Calculated properties

Crystal & Symmetry & Case & Functional & Remark & Result \\
\hline
BaMgCu$_{2}$P$_{2}$ & P-3m1 & - & WC & - & electronic density of states near the Fermi level (within about 0.2 eV) 0.118 states/eV per atom \\
TiP & Fm-3m & - & HSE06 & - & electronic density of states near the Fermi level (within about 0.2 eV) 0.465 states/eV per atom; average v$_{F}$ 7.391 10⁵ m/s \\
rock salt mercury(II) oxide & - & at 8 GPa & HSE12s & - & electronic density of states near the Fermi level (within about 0.2 eV) 0.206 states/eV per atom; average v$_{F}$ 3.613 10⁵ m/s \\
Y$_{3}$ScGeBiTe$_{2}$ & Pm & - & HSE03 & - & electronic density of states near the Fermi level (within about 0.2 eV) 0.286 states/eV per atom \\
mercury(I) iodide & P6$_{3}$mc & at 0.5 GPa & M06-SX & doubtful & electronic density of states near the Fermi level (within about 0.2 eV) 0.432 states/eV per atom; average v$_{F}$ 6.660 10⁵ m/s \\
Ca$_{3}$LaPd$_{4}$ & P4/mmm & - & PBEsol+SOC & - & electronic density of states near the Fermi level (within about 0.2 eV) 0.359 states/eV per atom \\
Ta$_{4}$VWMn$_{2}$ & P4/mmm & +3% biaxial strain in the (001) plane & AM05 & - & electronic density of states near the Fermi level (within about 0.2 eV) 0.775 states/eV per atom \\
WTaMoCo$_{5}$ & Cm & on the lattice of WTaMoRu5 & r2SCAN & doubtful & electronic density of states near the Fermi level (within about 0.2 eV) 0.609 states/eV per atom; spin polarization around the Fermi energy 32.98 %; highest spin magnetic moment among all atomic sites 2.037 μ_B \\
Ru6CoNi3 & P4mm & -3.6% biaxial strain in the (001) plane, other dimensions held & SOGGA & - & electronic density of states near the Fermi level (within about 0.2 eV) 1.233 states/eV per atom; spin polarization around the Fermi energy -3.13 % \\
Sc$_{3}$AsSeS & Imm2 & -1% biaxial strain in the (001) plane & r2SCAN & - & electronic density of states near the Fermi level (within about 0.2 eV) 0.442 states/eV per atom; energy difference ΔE with respect to the unstrained lattice 2.303 meV atom⁻¹; average in-plane stress (tensile positive) -1.958 GPa \\
CoPt$_{6}$Sn & P4/mmm & - & r2SCAN & - & electronic density of states near the Fermi level (within about 0.2 eV) 0.694 states/eV per atom; spin polarization around the Fermi energy -8.91 %; highest spin magnetic moment among all atomic sites 2.440 μ_B \\
Sc3Se2S & Immm & - & optB88-vdW & - & electronic density of states near the Fermi level (within about 0.2 eV) 0.536 states/eV per atom \\
CaCuZn$_{2}$Se$_{4}$ & I-42m & -1.2% uniaxial strain along [110] & r2SCAN & doubtful: the average over energy may be far from the value at the Fermi level itself, and can even change the other way & electronic density of states near the Fermi level (within about 0.2 eV) 0.958 states/eV per atom \\
Pt7Li3 & C2/m & - & OFR2 & - & electronic density of states near the Fermi level (within about 0.2 eV) 0.607 states/eV per atom \\
ScSi2 & I41/amd & - & LDA & - & electronic density of states near the Fermi level (within about 0.2 eV) 0.415 states/eV per atom \\
β-Nb2C & P-31m & -3% uniaxial strain along [11-20], other dimensions held & LDA & - & electronic density of states near the Fermi level (within about 0.2 eV) 0.452 states/eV per atom \\
CaIrInSn & Cmc21 & at 2 GPa & HISS & - & electronic density of states near the Fermi level (within about 0.2 eV) 0.352 states/eV per atom \\
AuPd$_{4}$NiSn$_{2}$ & Amm2 & - & EV93 & - & electronic density of states near the Fermi level (within about 0.2 eV) 0.442 states/eV per atom \\
Ir$_{5}$Ni & Amm2 & at 8 GPa & LAK & - & electronic density of states near the Fermi level (within about 0.2 eV) 1.238 states/eV per atom \\
NbW$_{2}$Pt$_{2}$Al$_{4}$ & C222 & at 2 GPa & optB86b-vdW & doubtful: the average over energy may be far from the value at the Fermi level itself, and can even change the other way & electronic density of states near the Fermi level (within about 0.2 eV) 0.696 states/eV per atom \\
TiAu$_{3}$ & Pmmn & - & LDA & - & electronic density of states near the Fermi level (within about 0.2 eV) 0.668 states/eV per atom \\
NiCu$_{5}$ & P2/m & - & HSE12s & - & electronic density of states near the Fermi level (within about 0.2 eV) 0.257 states/eV per atom \\
TaNbS$_{4}$ & R3m & - & r2SCAN & - & electronic density of states near the Fermi level (within about 0.2 eV) 0.607 states/eV per atom \\
CoPtNi$_{2}$Si$_{5}$ & P3m1 & - & r2SCAN & - & electronic density of states near the Fermi level (within about 0.2 eV) 0.362 states/eV per atom \\
CrMn$_{2}$Pd & Fm-3m & - & vdW-DF-C09 & doubtful & electronic density of states near the Fermi level (within about 0.2 eV) 1.158 states/eV per atom; average v$_{F}$ 2.595 10⁵ m/s; spin polarization around the Fermi energy -10.91 %; highest spin magnetic moment among all atomic sites 3.232 μ_B \\
Co$_{2}$GaGe & Fm-3m & - & HSE06 & - & electronic density of states near the Fermi level (within about 0.2 eV) 0.247 states/eV per atom; spin polarization around the Fermi energy -11.62 %; highest spin magnetic moment among all atomic sites 1.059 μ_B \\
Ru$_{5}$Cu$_{2}$Ni & R-3m & - & PBEsol & - & electronic density of states near the Fermi level (within about 0.2 eV) 1.255 states/eV per atom; spin polarization around the Fermi energy 8.59 %; highest spin magnetic moment among all atomic sites 0.610 μ_B \\
Lu$_{2}$ZrTaN$_{4}$ & P2/m & on the lattice of Sc2ZrTaN4 & r2SCAN & - & electronic density of states near the Fermi level (within about 0.2 eV) 0.258 states/eV per atom \\
antimony triselenide & R-3m & at 2 GPa & LAK & doubtful & electronic density of states near the Fermi level (within about 0.2 eV) 0.417 states/eV per atom \\
ScPd2Ga4 & R-3m & - & r2SCAN & - & electronic density of states near the Fermi level (within about 0.2 eV) 0.321 states/eV per atom; G$_{H}$ 34.77 GPa; modulus of elasticity (Hill average) 94.62 GPa; elastic constant C$_{11}$ 181.5 GPa; elastic constant C$_{12}$ 97.92 GPa; elastic constant C$_{13}$ 76.37 GPa \\
Fe$_{3}$Co & Immm & - & PBEsol & - & electronic density of states near the Fermi level (within about 0.2 eV) 0.629 states/eV per atom; average v$_{F}$ 4.003 10⁵ m/s; spin polarization around the Fermi energy -2.05 %; highest spin magnetic moment among all atomic sites 2.550 μ_B \\
Hf$_{3}$ZrO$_{2}$Te$_{2}$ & P3m1 & - & PBEsol & - & electronic density of states near the Fermi level (within about 0.2 eV) 0.549 states/eV per atom; G$_{H}$ 51.85 GPa; modulus of elasticity (Hill average) 137.7 GPa; elastic constant C$_{11}$ 188.8 GPa; elastic constant C$_{12}$ 97.88 GPa; elastic constant C$_{13}$ 94.93 GPa \\